Simulation summary

Q: What does r2SCAN on HSE06 geometries give for a Mg atom occupying a Hf lattice site paired with a Nb atom occupying a Hf lattice site in monoclinic HfO2 (charge 0, spin 1/2, about C1 symmetry, nucleus: Nb with 7 O at 1.84 to 2.31 Å, part of the defect, 4.24 Å from the atom with the most spin) (remark: not checked against measurements; this charge is never the stable one)?
A: The quadrupole coupling eQVzz/h of ⁹³Nb is -50.7 MHz.

Task: estimate the r²SCAN result for B diffusion in bulk hcp Ru (remark: this method missed its lab check).
Answer: activation energy including any defect formation 1.75 eV

Task: estimate the PBEsol + harmonic transition-state theory on rescaled r2SCAN geometries and vibrations result for O diffusing interstitially in ZrSi2 (Cmcm, no. 63) ([010] direction, where diffusivity is lowest) (remark: not checked against measurements; an unconverged hop may be higher; most of the impurity would be trapped at vacancies, so a measured diffusivity would be lower).
Answer: log10 of the diffusivity in m²/s (100 °C) -22.0, log10 of the diffusivity in m²/s (400 °C) -15.1, log10 of the diffusivity in m²/s (800 °C) -11.9, activation energy of diffusion (Arrhenius slope at 400 °C) 1.15 eV and log10 of the diffusion prefactor D0 in m²/s (400 °C) -6.5

Q: What does r2SCAN+rVV10 on rescaled r2SCAN geometries give for He migration by the interstitial mechanism in TiSi2 (Cmcm) (remark: not checked against measurements; the barrier within one plane is at rougher settings; reaching this path from the most stable site may cost more)?
A: The migration barrier for diffusion within the (010) plane (without zero-point energy) is 1.07 eV and the migration barrier for diffusion within the (010) plane (with zero-point energy from r2SCAN) is 1.03 eV.

Q: What does RPBE//rev-vdW-DF2 give for the reaction cyclo[CCH2CH2CHCHCH2CHCH]* → cyclo[CCH2CH2CHCCH2CHCH]* + H* on Rh(100) (remark: not checked against measurements)?
A: The reaction energy (each species adsorbed separately) is -0.14 eV.

Task: estimate the r²SCAN result for O on C's site next to O on C's site in 3C-SiC (F-43m) (3C polytype, charge +2, Cs symmetry, atom: the defect's O with the longer distance to its nearest Si, with 3 Si as neighbours).
Answer: single-atom (Einstein) wavenumber (stiffest axis, with all other atoms held) 480 cm-1, single-atom (Einstein) wavenumber (middle axis, with all other atoms held) 470 cm-1 and single-atom (Einstein) wavenumber (softest axis, with all other atoms held) 414 cm-1

Task: estimate the TASK result for interstitial hydrogen near the interface between amorphous ZrO2 and the underlying amorphous Al2O3 (1.4 Å from interface 2 in a-Al2O3, bonded to 1 O for q = +1 and to 1 Zr for q = -1) (remark: one site in one model; a metastable level in HSE06; includes a wider rearrangement of the stack; the H stays a proton, with its electrons on the stack's own atoms; its depth differs with its charge; the same calculation in HSE06 missed its lab check).
Answer: transition level above valence band of amorphous ZrO2 (+1/0) 4.28 eV

Task: estimate the r2SCAN+rVV10 result for a single Al adatom at an Ge-substituted B-type step of Al(111), with every second edge atom replaced by Ge (remark: this method missed its lab check on barriers; the adatom is metastable, as it's lower once it enters or rearranges the surface; the added element's arrangement is assumed).
Answer: hopping barrier on the upper terrace 0.119 eV, hopping barrier along the step's foot 0.306 eV, barrier for descending the step by a hop, from its upper edge 0.091 eV, Ehrlich-Schwoebel barrier by a hop (descent saddle less terrace saddle) 0.089 eV, barrier for descending the step by exchange, from its upper edge 0.021 eV and Ehrlich-Schwoebel barrier by exchange (descent saddle less terrace saddle) 0.020 eV

Task: estimate the r²SCAN result for amorphous Ni50Ta50 with one Ni atom replaced by Ga (arithmetic mean over sites) (remark: a learned potential made the glass).
Answer: Bader charge of Ga -0.38 e, Bader volume of Ga 14.0 Å³, magnetic moment of Ga 0 μB and distance from Ga to its nearest atom 2.33 Å

Task: estimate the ωB97M-V/SMD//B3LYP-D4 result for attack by H2O2, with retention of its O–O bond, that ruptures the In–O bond of an In(OH)2(H2O)-OIn(OH)2(H2O) cluster representing In2O3 in aqueous medium (3 additional explicit waters, etchant concentration 1 mol L⁻¹, via initial coordination of the entering ligand to the metal, not the lowest route located) (remark: this method missed its lab check; the metal has fewer neighbors than in many solids, so may react far more easily than its film; the metal may hold too few waters; ωB97M-V's barriers on metals are below measured ones; forms with a further bridge, which can be much lower, were left out).
Answer: Gibbs energy barrier at 25 °C (largest rise from the reactants or any minimum reached first) 42.7 kJ/mol

Q: What does PBEsol ΔSCF on r2SCAN+rVV10 geometries give for an F atom (bonded to Ta) of intact adsorbed TaF5 on bare Mo(110) slab (0.89 nm⁻² coverage) (remark: not checked against measurements; partly dissociated, with a bond stretched by over 18%)?
A: The core-level F 1s binding-energy shift (relative to F bonded to Ta in gaseous TaF5, a mean over 5 such atoms, after adding the adsorbate-free surface's work function) is -3.69 eV.

Task: estimate the HSE06 ΔSCF on r2SCAN+rVV10 geometries result for an O atom (in C3H8O2Ti; bonded to C and Ti) of the adsorbed product of the step (O)2Ti(OiPr)2* + H2O → (O)2Ti(OH)(OiPr)* + iPrOH (earlier: Ti(OiPr)4 binds at O-H and loses OiPr as iPrOH, then the grafted group loses OiPr as iPrOH to another O-H) on TiO2(001) (anatase, hydroxylated, terminal OH at 4.7 nm⁻²) (0.78 nm⁻² coverage) (remark: its lab check passed, but had no case like this; the real surface's full reconstruction is left out; the product may have lower forms).
Answer: core-level O 1s binding energy (from the vacuum level of the adsorbate-free surface, calibrated to one measured line) 536.50 eV and core-level O 1s binding-energy shift (relative to the substrate's own line) 0.74 eV

Task: estimate the transition-state theory on r2SCAN on r2SCAN+rVV10 geometries result for one HCl molecule in a-GeSe2 (remark: not checked against measurements; a learned potential made the glass; uncertain by an order of magnitude or more; a real film may be far more permeable; in some cells the gas only turns or shifts at the saddle, or the barrier is only a lower bound for its path, or a lower path may be missing, or the top is approximate, as no saddle converged, or one of the path's saddles is unconfirmed, so the barrier may be too low).
Answer: log10 of the permeability in mol/(m s Pa) (dilute gas, 200 °C, median over 5 cells) -23.6 and log10 of the permeability in mol/(m s Pa) (dilute gas, 400 °C, median over 5 cells) -21.0

Task: estimate the HSE06 on r2SCAN geometries result for a Ga atom (neighbours O at 1.85 and 1.88 Å; H at 1.71 Å; nearest metal Ga at 3.01 Å; 1.71 Å from the defect) with the most spin in its sphere at an O vacancy holding one H (charge 0; as H on metal; the missing O was bonded to 3 Ga; nearest metals Ga at 1.9 Å, Ga at 2.2 Å, Ga at 2.3 Å, Ga at 3.0 Å and Ga at 3.5 Å) in amorphous Ga2O3 (remark: not checked against measurements; a learned potential made the glass; this method's Ga and In couplings were 30 to 70% too small in two measured radicals; the isotropic part lacks core polarization; this form is never the stable one in HSE06).
Answer: isotropic ⁶⁹Ga hyperfine coupling 4361 MHz, principal ⁶⁹Ga hyperfine value (smallest in size) 4279 MHz, principal ⁶⁹Ga hyperfine value (middle in size) 4283 MHz and principal ⁶⁹Ga hyperfine value (largest in size) 4519 MHz

Q: What does r²SCAN give for Be diffusing interstitially in Ti (P6_3/mmc, no. 194) (remark: not checked against measurements; activation energies built on it missed their lab check)?
A: The migration barrier (along [001]) is 0.53 eV and the migration barrier (in all three dimensions) is 0.55 eV.

Task: estimate the r2SCAN+rVV10 result for the reaction O-SiHCl2* + H2O2 → O-SiHCl(OOH)* + HCl (co-reactant's ligand exchange; following O-H* + SiHCl3 → O-SiHCl2* + HCl; the grafted Si is bonded to one O of the surface) on α-cristobalite SiO2(101) surface with 4.9 single silanol groups/nm² (simulation cell of area 1.63 nm²).
Answer: highest occupied level of the slab (before the step, relative to vacuum) -8.08 eV, lowest unoccupied level of the slab (before the step, relative to vacuum) -1.37 eV and change in the cell's outward dipole (at the transition state, from the surface before the step) -0.54 e Å